[rev-vdW-DF2] tetragonal PbSnO2 [P4mm], neutral tin vacancy (VSn), 32-atom supercell, referenced to the pure elements: formation energy = 3.4 eV
[MACE-MPA-0 (machine-learned potential)] orthorhombic SrIrO3 [Cmcm], neutral oxygen vacancy (VO) (4-fold site), 30-atom supercell, referenced to the pure elements: formation energy = 3.7 eV
[PBE] Ca4PSbO [I4mm], neutral Ca vacancy (6-fold site), 35-atom cell, from the pure elements (remark: doubtful: it includes the strain energy of another functional's geometry): formation energy = 3.8 eV
[PBEsol] tetragonal Cu2TlTe2 [I4/mmm], neutral thallium on the tellurium site (TlTe), 25-atom supercell, referenced to the pure elements: formation energy = 1.0 eV
[r²SCAN] rock-salt lead monosulfide, neutral sulfur vacancy (VS), 32-atom supercell, Pb-rich conditions (remark: doubtful: it includes the strain energy of another functional's geometry): formation energy = 1.1 eV
[PBE] MgZnSe2 [P3m1], neutral Se vacancy (next to 1 Mg and 3 Zn), 36-atom cell, from the pure elements: formation energy = 3.6 eV
[rev-vdW-DF2] beta-trisilicon tetranitride [P6_3/m], neutral lithium in an interstitial position (Li_{i}), 28-atom supercell, Si-rich conditions (remark: doubtful: it includes the strain energy of another functional's geometry): formation energy = 2.2 eV
[PBE+D3(BJ)] monoclinic TaPt3S2Se6 [Pm], neutral platinum vacancy (VPt) (next to 2 S and 4 Se), 36-atom supercell, referenced to the pure elements (remark: doubtful): formation energy = 2.9 eV
[PET-MAD-S 1.6 (machine-learned potential)] GeP3 [R-3m], neutral Ge vacancy, 32-atom cell, Ge-rich: formation energy = 1.2 eV
[MS2] monoclinic Mg2SSe [Cm], neutral selenium on the sulfur site (SeS) (site 1 of 3), 36-atom supercell, referenced to the pure elements (remark: doubtful: it includes the strain energy of another functional's geometry): formation energy = 0.4 eV
[PBE+D3(BJ)] NbMoSSe3 [P3m1], neutral S vacancy, 24-atom cell, from the pure elements: formation energy = 3.7 eV
[PBE] ZrSnS2Se2, neutral S vacancy in a sheet, 36-atom cell, from the pure elements: formation energy = 0.3 eV
[PBE] rhombohedral GeSiCSn [R3m], neutral silicon vacancy (VSi), -2% biaxial strain in the (0001) plane of the ordered structure, 28-atom supercell, referenced to the pure elements (remark: doubtful): formation energy = 1.4 eV
[SCAN] CoZnO3 [R-3], neutral Co vacancy, 40-atom cell, from the pure elements (remark: doubtful: it includes the strain energy of another functional's geometry): formation energy = 7.0 eV
[PET-MAD-S 1.6 (machine-learned potential)] tetragonal Ga4Al2P3Sb3 [P-4m2], neutral gallium vacancy (VGa) (site 2 of 2), 24-atom supercell, referenced to the pure elements: formation energy = 2.7 eV
[r2SCAN+D4] orthorhombic Si2N2O (disilicon dinitride oxide) [Cmc2_1], neutral silicon vacancy (VSi), 30-atom supercell, referenced to the pure elements (remark: doubtful: it includes the strain energy of another functional's geometry): formation energy = 13.1 eV
[AM05] hcp Ru [P63/mmc], neutral C interstitial, 36-atom cell, from the pure elements (remark: doubtful: it includes the strain energy of another functional's geometry): formation energy = 1.7 eV
[optB88-vdW] hexagonal Nb2S3Se [P-6m2], neutral sulfur vacancy (VS) (site 1 of 3), 36-atom supercell, referenced to the pure elements (remark: doubtful: it includes the strain energy of another functional's geometry): formation energy = 2.7 eV
[PBE] In2Ga2AlAs5 [R3m], neutral Ga-on-In antisite (site 1 of 2), 40-atom cell, from the pure elements (remark: doubtful: it includes the strain energy of another functional's geometry): formation energy = -0.5 eV
[WC] Mg2PtAg [P4/mmm], neutral Mg vacancy, 32-atom cell, from the pure elements (remark: doubtful: it includes the strain energy of another functional's geometry): formation energy = 2.3 eV
[SevenNet-0 (machine-learned potential)] rock-salt PbSe [Fm-3m], neutral Se-on-Pb antisite, 32-atom cell, Pb-rich: formation energy = 3.3 eV
[PBEsol] orthorhombic TaNbMo2Al12 [Pmmm], neutral aluminum on the molybdenum site (AlMo), 32-atom supercell, referenced to the pure elements: formation energy = 2.0 eV
[PBEsol] TaNbN2 [Cm], neutral Ta vacancy (3-fold site), 24-atom cell, from the pure elements (remark: doubtful: it includes the strain energy of another functional's geometry): formation energy = 4.8 eV
[PBE+D3(BJ)] WMoSe4 [P-6m2], neutral W-on-Mo antisite, under +0.75% of biaxial strain in the (0001) plane, 24-atom cell, from the pure elements: formation energy = 0.4 eV